Simulation summary

formula  space group  method  remark  result
TlCdPS₄  P2₁/m  r²SCAN+rVV10  -  mean Bader charge (Tl) 0.70 e; mean Bader charge (Cd) 1.06 e; mean Bader charge (P) 1.56 e; mean Bader charge (S) -0.83 e
SrCoO₃  Pna2₁  r²SCAN+U  -  electron mass (along c) 13 m_e; electron mass (along a) 16 m_e
Mg₃Pt₂Ag  Cmmm  DFT (r2SCAN)  elastically unstable  elastic constant (C44) 61.4 GPa; elastic constant (C55) 61.3 GPa; elastic constant (C66) -3.4 GPa
RbKTiO3  P21/m  hybrid DFT (HSE06)  -  calculated band gap 5.28 eV
Pt  P6₃/mmc  DFT (r2SCAN)  -  nearest neighbours (Pt–Pt) 2.76 Å
Co₂RhTa₄Se₁₂  C2/m  r²SCAN+rVV10  -  energy of formation -0.76 eV/atom
La₁₂YIn₃  P4/mmm  DFT (r2SCAN)  -  volume 33.9 Å³/atom
La3NiGeS7  P1  DFT (r2SCAN)  -  mean electron mass 15.00 m_e
Sc6PtP2S3  C2/m  DFT (r2SCAN)  -  states at the Fermi level 0.48 per eV per atom
Sr5Ru2N6  C2/c  hybrid DFT (HSE06)  -  calculated least direct gap 0.49 eV; calculated band gap with spin-orbit coupling 0.34 eV; calculated least direct gap with spin-orbit coupling 0.46 eV
AgSi₂BO₆  C2/c  r²SCAN + SOC  -  r2SCAN gap with the coupling 3.21 eV
Cu₄NiSi₂S₇  P1  DFT (r2SCAN)  -  mean electron mass 6.50 m_e